Simulation summary

Crystal; System; Theory; Remark; Result
hydrogen-passivated Si(100)-2×1 surface with one hydrogen atom on each dimer atom; etch step (*Si)2(*SiH)SiH + Br(g) → (*Si)2(*SiH)Si• + HBr(g) (Br• taking H), supercell cross-section 1.18 nm²; HSE06-D3(BJ)//r2SCAN+rVV10; "its k-points omit Γ, so the gap may be too wide; the saddle may be that of another motion"; theoretical gap of the thin slab with its surface states (at the transition state) 1.27 eV
clean AlN(10-10) surface; "reaction NH2N(CH3)2(g) → NH2* + N(CH3)2* (dissociative adsorption; NH2 goes to the N atom and N(CH3)2 to the Al atom) at two top atoms that face each other across a trough (bare Al and bare N), slab area 1.23 nm² per cell"; HSE06-D3(BJ)//r2SCAN+rVV10; its k-points omit Γ, so the gap may be too wide; "theoretical gap of the thin slab with its surface states (before the step) 4.17 eV; highest occupied level of the slab (before the step, relative to vacuum) -6.33 eV; lowest unoccupied level of the slab (before the step, relative to vacuum) -2.16 eV; theoretical gap of the thin slab with its surface states (at the transition state) 3.03 eV; theoretical gap of the thin slab with its surface states (with the products adsorbed) 3.07 eV"
(101)-oriented alpha-cristobalite SiO2 with a silanol number of 4.9 OH/nm2 (all single silanols); "reaction O-SiHCl(OH)* + H2O → O-SiH(OH)2* + HCl (co-reactant's ligand exchange; following O-H* + SiHCl3 → O-SiHCl2* + HCl and then O-SiHCl2* + H2O → O-SiHCl(OH)* + HCl; the grafted Si is bonded to one O of the surface), slab area 1.63 nm² per cell"; HSE06-D3(BJ)//r2SCAN+rVV10; -; "theoretical gap of the thin slab with its surface states (before the step) 7.73 eV; highest occupied level of the slab (before the step, relative to vacuum) -9.09 eV; lowest unoccupied level of the slab (before the step, relative to vacuum) -1.36 eV; theoretical gap of the thin slab with its surface states (after the step, with any gaseous product gone) 7.41 eV; highest occupied level of the slab (after the step, with any gaseous product gone, relative to vacuum) -8.89 eV; lowest unoccupied level of the slab (after the step, with any gaseous product gone, relative to vacuum) -1.48 eV"
pristine rutile SnO2(110); etch step Br2(g) → Br (on 1 O) + Br (on 1 Sn) (Br2 breaking its Br-Br bond), supercell cross-section 1.29 nm²; HSE06-D3(BJ)//r2SCAN+rVV10; sensitive to the slab's thickness; "theoretical gap of the thin slab with its surface states (before the step) 2.39 eV; highest occupied level of the slab (before the step, relative to vacuum) -8.66 eV; lowest unoccupied level of the slab (before the step, relative to vacuum) -6.28 eV; theoretical gap of the thin slab with its surface states (with the products adsorbed) 1.81 eV"
mono-H-terminated diamond(100)-(2×1) with one H per dimer atom; etch step (*C)2(*CH)CH + CF3(g) → (*C)2(*CH)C• + CHF3(g) (CF3• taking H), supercell cross-section 1.01 nm²; HSE06-D3(BJ)//r2SCAN+rVV10; its k-points omit Γ, so the gap may be too wide; "theoretical gap of the thin slab with its surface states (before the step) 4.62 eV; highest occupied level of the slab (before the step, relative to vacuum) -5.11 eV; lowest unoccupied level of the slab (before the step, relative to vacuum) -0.49 eV; theoretical gap of the thin slab with its surface states (at the transition state) 2.56 eV; theoretical gap of the thin slab with its surface states (after the step, with any gaseous product gone) 3.32 eV; highest occupied level of the slab (after the step, with any gaseous product gone, relative to vacuum) -4.78 eV"
(2×1)-reconstructed Si0.5Ge0.5(100) surface with each dimer atom terminated by one chlorine atom; "etch step (*Ge)(*Si)SiCl2 + HCl(g) → (*Ge)SiCl3 + *SiH (HCl breaking the Si-Si back bond; once the site has reacted with 1 HCl), supercell cross-section 1.22 nm²"; HSE06-D3(BJ)//r2SCAN+rVV10; "includes the strain of a crowded layer; its k-points omit Γ, so the gap may be too wide; one random arrangement of the alloy; other bonds change too"; theoretical gap of the thin slab with its surface states (with the products adsorbed) 2.08 eV
hydrogen-passivated Ge(100)-2×1 surface with one hydrogen atom on each dimer atom; etch step F2(g) → F (on a further Ge) + F (on the site's neighbour H), with the surface's Ge-H (the named bond) parted, which frees HF (the first reaction of F2 near the Ge-H end group's bond of (*Ge)2(*GeH)GeH), supercell cross-section 1.28 nm²; r2SCAN+rVV10; its k-points omit Γ, so the gap may be too wide; "theoretical gap of the thin slab with its surface states (before the step) 1.39 eV; theoretical gap of the thin slab with its surface states (with the products adsorbed) 0.71 eV"
hydroxylated β-Ga2O3(010), with 5.8 terminal OH and 5.8 bridging OH per nm²; etch step *Ga + *OH + HBr(g) → *Ga-Br + H2O(g) (HBr turning OH into H2O), 1.37 nm² cell; HSE06-D3(BJ)//r2SCAN+rVV10; -; "theoretical gap of the thin slab with its surface states (before the step) 4.62 eV; highest occupied level of the slab (before the step, relative to vacuum) -7.80 eV; lowest unoccupied level of the slab (before the step, relative to vacuum) -3.18 eV; theoretical gap of the thin slab with its surface states (after the step, with any gaseous product gone) 3.69 eV; highest occupied level of the slab (after the step, with any gaseous product gone, relative to vacuum) -7.31 eV; lowest unoccupied level of the slab (after the step, with any gaseous product gone, relative to vacuum) -3.62 eV"
clean GaP(110) surface; "etch step *PH2 + *PH → *P + PH3(g) (PH3 forming from PH2 and a neighbouring PH; once the site has reacted with 3 HCl), supercell cross-section 1.25 nm²"; HSE06-D3(BJ)//r2SCAN+rVV10; its k-points omit Γ, so the gap may be too wide; theoretical gap of the thin slab with its surface states (at the transition state) 2.25 eV
β-Si3N4(0001) with 6.0 NH2 and 6.0 NH per nm²; "etch step (*N)2(*NH)Hf(NH2) + HCl(g) → (*N)2(*NH)HfCl + NH3(g) (HCl replacing NH2; Hf in place of the reacting Si atom; the site also has a dative bond to *NH), 1.50 nm² cell"; HSE06-D3(BJ)//r2SCAN+rVV10; -; "theoretical gap of the thin slab with its surface states (before the step) 4.13 eV; highest occupied level of the slab (before the step, relative to vacuum) -4.86 eV; lowest unoccupied level of the slab (before the step, relative to vacuum) -0.73 eV; theoretical gap of the thin slab with its surface states (after the step, with any gaseous product gone) 4.47 eV; highest occupied level of the slab (after the step, with any gaseous product gone, relative to vacuum) -5.33 eV; lowest unoccupied level of the slab (after the step, with any gaseous product gone, relative to vacuum) -0.86 eV"
(0001) surface of α-Al2O3, hydroxylated with 15.3 bridging OH per nm²; "reaction O-H* + Cu(hfac)(vtms) → O-Cu(vtms)* + Hhfac (first ligand exchange; vtms = vinyltrimethylsilane), slab area 1.37 nm² per cell"; HSE06-D3(BJ)//r2SCAN+rVV10; -; "theoretical gap of the thin slab with its surface states (before the step) 5.65 eV; highest occupied level of the slab (before the step, relative to vacuum) -6.32 eV; lowest unoccupied level of the slab (before the step, relative to vacuum) -0.68 eV; theoretical gap of the thin slab with its surface states (after the step, with any gaseous product gone) 4.73 eV; highest occupied level of the slab (after the step, with any gaseous product gone, relative to vacuum) -5.59 eV; lowest unoccupied level of the slab (after the step, with any gaseous product gone, relative to vacuum) -0.86 eV"